First-principles data

According to DFT (r2SCAN), interstitial F next to interstitial F in 4H-SiC [P63mc] (in its lowest form at each charge) (remark: the pair may not be bound; not checked against measurements) has a transition level above valence band (0/-2) of 1.58 eV, a pressure coefficient of the transition level's height above the valence band (0/-2) of 3 meV/GPa and a pressure coefficient of the transition level's depth below the conduction band (0/-2) of -1 meV/GPa.
According to CCSD(T)//ωB97X-D3(BJ), dissociative electron attachment to gas-phase GaFI2 yielding GaI2⁻ + F (remark: not checked against measurements) has a thermochemical threshold energy at 0 K of 1.95 eV.
According to r2SCAN-D4//PBE0-D3(BJ), the gas-phase reaction WMe6 → WMe5 + Me has a bond dissociation enthalpy at 298 K of 140.3 kJ/mol.
According to DFT (r2SCAN), an O atom (bonded to 2 In and 1 Zn; 2.93 Å from the defect) at interstitial H (charge +1; as a hydroxyl; nearest metals Zn at 2.4 Å, In at 2.6 Å, In at 2.7 Å, Ga at 2.9 Å and In at 3.4 Å) in a-InGaZnO4 at a low density of 5.53 g/cm³ (remark: not checked against measurements; a learned potential made the glass; includes a lasting rearrangement of the glass; without the cell's charged background, about 0.2 eV higher per unit of positive charge; with the core hole its sign may differ) has an initial-state O 1s binding-energy shift (relative to its element's mean in the defect-free film) of -0.34 eV and an initial-state O 1s binding-energy shift (relative to the same atom without the defect) of -0.12 eV.
At the rev-vdW-DF2 level, an ordered monolayer of the amine C18H39N (R-NH2 → RNH2*, R = octadecyl) on clean Mo(110) single-crystal surface (4.09 × 10¹⁴ molecules/cm², 2 per cell) (remark: not checked against measurements) shows a reaction energy per molecule (from the uncoated surface and the gas, negative if favourable) of -2.53 eV, a reaction energy per area (from the uncoated surface and the gas, negative if favourable) of -10.3 eV/nm² and a work function of the uncoated surface of 4.83 eV.
At the rev-vdW-DF2 level, the reaction SiCH3* + H* → CH4* + Si* on Ni/Si-terminated NiSi(111) shows a C-Si distance in the transition state (breaking bond) of 2.22 Å, a C-H distance in the transition state (forming bond) of 1.40 Å, a magnitude of the transition state's imaginary frequency (rigid slab) of 1349 cm-1, a net Bader charge on the adsorbate in the transition state of 0.04 e and a zero-point correction to the forward barrier of -0.09 eV.
At the r2SCAN with HSE06 band edges level, Cl on As's site in cubic BAs [F-43m] (remark: a lower state may be missing) shows a transition level above valence band (+1/0) of 0.91 eV and a transition level below conduction band (+1/0) of 0.92 eV.
According to TASK on r2SCAN+rVV10 geometries, 2H-MoTe2 (P63/mmc) with a substitutional Ta_Mo density of 4.1×10²⁰ cm⁻³ (3.12% of the Mo sublattice) (periodically doped bulk layered solid, neutral dopants, cell held at the pristine r2SCAN+rVV10 size and shape, no spin-orbit interaction) (remark: the same calculation in HSE06 missed its lab check) has a rise of the absorption edge (undoped host with as many holes in rigid bands) of 0.083 eV, an optical effective mass (undoped host with as many holes in rigid bands) of 1.10 m_e and a unscreened plasma energy (undoped host with as many holes in rigid bands) of 0.712 eV.
At the r2SCAN+rVV10 level, the reaction Si-O + NH3 → Si-NH2 + H-O of one molecule with one Si-O bond in amorphous Al2SiO5 (at one 1.57 Å bond picked as typical, with the attacked Si bonded to 4 O, and the leaving O to 1 Si and 1 Al at an angle of 162° to the bond, in the product) (remark: a learned potential made the glass; other bonds change too; the attacked bond doesn't fully break) shows a distance from the attacked Si to the leaving O of 1.77 Å, a distance from the attacked Si to the molecule's N of 1.85 Å, a distance from the molecule's N to the transferred H of 3.20 Å and a distance from the leaving O to the transferred H of 0.98 Å.
At the transition-state theory on r2SCAN+rVV10 level, the reaction [C4H9S]* + MoO2Cl2 → Cl* + [C4H9S]MoO2Cl at a full inhibitor layer of butanethiol (bound by BuSH + OH* → C4H9S* + H2O; 3.3 per nm²) on amorphous HfO2 with 6.7 OH per nm² (1.19 nm² cell, gas at 10 Pa) (remark: not checked against measurements; from a constrained structure, not a true saddle; in the adsorbed product the ligand only bridges to the surface; one patch of a glass that a learned potential made; the constraint may raise the top; the products lie above the transition state; with estimated vibrations) shows a log10 of the reverse rate constant in s⁻¹ (400 °C) of 12.4.
At the PBEsol ΔSCF on r2SCAN geometries level, N at the O position in hexagonal lanthanum oxide (charge -1, on the O site with 4 La at 2.37 to 2.45 Å, atom: O with 6 La at 2.65 to 2.81 Å and 1 N at 3.24 Å, 3.2 Å from the defect) (remark: such values missed their lab check) shows a core-level O 1s binding-energy shift (relative to the same site in the perfect crystal) of -0.13 eV and a core-level O 1s binding-energy shift (relative to the mean over O's sites in the perfect crystal) of -0.38 eV.
According to ωB97M-V/SMD//B3LYP-D4 with no outer waters, SiO2(OH)2²⁻ (aq) (tetrahedral geometry, singlet state) has an intrinsic atomic orbital charge on Si of 1.77 e, a mean intrinsic atomic orbital charge per hydroxide ligand of -0.59 e, a mean intrinsic atomic orbital charge per oxo ligand of -1.3 e and an intrinsic atomic orbital charge on the most positive H of 0.391 e.
At the PBEsol (partly with r2SCAN force constants) + T-matrix and Boltzmann transport level, a substitutional B dopant in diamond cubic silicon [Fd-3m, no. 227] (defect charge -1, concentration 1e20 cm⁻³, carrier-phonon scattering not included) (remark: the same calculation in r2SCAN missed its lab check on dopants that give free carriers) shows a lattice thermal conductivity at 200 K of 178 W/(m K), a lattice thermal conductivity at 400 K of 76.4 W/(m K) and a lattice thermal conductivity at 600 K of 48.8 W/(m K).
At the DFT (PBEsol) level, monoclinic (P21/c) HfO2 with In on 12.5% of the cation sites and compensating vacancies on 3.12% of the O sites (stress-free, one quasi-random Hf28In4O62 cell) (remark: not checked against measurements) shows a shortest edge of the pseudocubic cell of 5.132 Å, a middle edge of the pseudocubic cell of 5.166 Å and a longest edge of the pseudocubic cell of 5.298 Å.
At the r2SCAN molecular dynamics level, the recoil ejection of Ti from the surface of TiN(100) surface without adsorbates (titanium at a depth of 0.16 Å from the slab's highest atom, attached through 5 Ti–N bonds, recoiling perpendicularly outward, 0 K, 0.71 nm² cell) (remark: not checked against measurements; the free atom's calculated spin isn't the real one's; from the kinematics of one elastic head-on hit from behind, so not a sputtering threshold) shows a minimum He ion energy to give the threshold recoil of 31.7 eV, a minimum Ne ion energy to give the threshold recoil of 10.8 eV, a minimum Ar ion energy to give the threshold recoil of 9.10 eV, a minimum Kr ion energy to give the threshold recoil of 9.75 eV, a minimum Xe ion energy to give the threshold recoil of 11.5 eV and a minimum electron energy to give the threshold recoil of 169 keV.
According to r2SCAN+rVV10, a C atom (bonded to H, C and N; one of 2 alike) of intact adsorbed 1,3-dimethylimidazol-2-ylidene on amorphous SiO2 after drying, with 1.4 free OH/nm² and exposed, strained Si centers (adsorbate coverage of 0.69 per nm²) (remark: one small patch, and a learned potential made the glass; the surface is metastable, as it has a lower form) has a bond length C-H of 1.08 Å, a bond length C-C of 1.36 Å, a bond length C-N of 1.37 Å and a height above the adsorbate-free surface's top heavy atom of 2.2 Å.
At the ωB97X-D3(BJ) level, gaseous HfEt⁻ (triplet, anion of: ethylhafnium) (remark: more diffuse functions might bind the anion more; the ion is at best metastable) shows a Hirshfeld charge on the Hf atom of -0.56 e, a Hirshfeld charge on the ethyl ligand of -0.44 e, a Hirshfeld spin population on the Hf atom of 1.93 and a Hirshfeld spin population on the ethyl ligand of 0.07.
At the ωB97M-V//PBE0-D3(BJ) level, gaseous Ta(NMe2) shows an energy of the quintet relative to the triplet of 49.2 kJ/mol and an energy of the broken-symmetry singlet relative to the triplet of 31.6 kJ/mol.
At the hybrid DFT (HSE06) level, substitutional zinc on the indium site with additional hydrogen in the vicinity of the amorphous Al2O3/bixbyite In2O3(001) interface (in the bixbyite In2O3 region, d = 3.9 Å from interface 1) (remark: one site in one model; a metastable level; this method missed its lab check) shows a transition level above valence band of bixbyite In2O3 (+2/+1) of 0.89 eV and a transition level above valence band of bixbyite In2O3 (+1/0) of 0.15 eV.
At the r2SCAN+rVV10//rev-vdW-DF2 level, the reaction Rh(cod)(Cp)* → Rh(cyclo[CCH2CH2CHCHCH2CH2CH])(Cp)* + H* on Rh(211) (cod: 1,5-cyclooctadiene) (remark: this method puts whole depositions too far uphill; the slab's lower magnetic state isn't used) shows a reaction energy (each species adsorbed separately) of -1.69 eV.
At the r2SCAN+rVV10 level, one Sb atom on free-standing monolayer 1H-MoTe2 with two Te vacancies, one in each face and as close as they can be (at the transition state for passing through) shows a distance from the sheet's mid-plane of 1.33 Å, a Bader charge of Sb of -0.27 e, a Hirshfeld moment of Sb of 0.12 μB, a net spin moment of 1 μB, a shortest Sb-Mo distance of 2.62 Å and a deformation energy of the sheet of 2.35 eV.
According to HSE06 ΔSCF on r2SCAN geometries, an In atom (neighbours O at 2.03, 2.08, 2.10, 2.16 and 2.49 Å; nearest metal Zn at 3.25 Å) in a-In–Ga–Zn–O with cation ratio In:Ga:Zn = 3:1:2 (pristine structure from quench run 3) (remark: not checked against measurements; a learned potential made the glass) has a core-level In 3d binding-energy shift (relative to its element's mean in the defect-free film) of -0.14 eV.
At the scalar-relativistic MP2 level, an isolated Sr⁰–Zr⁰ atom pair (lowest potential curve found, separated-atom asymptote set to zero) (remark: not checked against measurements) shows an interaction energy (1.1 Å apart) of 136.6 eV, an interaction energy (1.2 Å apart) of 91.64 eV, an interaction energy (1.3 Å apart) of 61.20 eV, an interaction energy (1.4 Å apart) of 41.14 eV, an interaction energy (1.5 Å apart) of 27.68 eV and an interaction energy (1.6 Å apart) of 18.61 eV.
According to hybrid DFT (HSE06), ThCr2Si2-type Co2ScSi2 (remark: not checked against measurements; this method has a lower state, which isn't used) has a ballistic conductance per area (across the (001) plane) of 0.647 ×10¹⁵ S/m², a ballistic conductance per area (across the (100) plane) of 0.429 ×10¹⁵ S/m², a ballistic conductance per area (across the (110) plane) of 0.412 ×10¹⁵ S/m², a ballistic conductance per area (across the (101) plane) of 0.462 ×10¹⁵ S/m², a ballistic conductance per area (across the (111) plane) of 0.436 ×10¹⁵ S/m² and a ballistic conductance per area (mean over all planes) of 0.504 ×10¹⁵ S/m².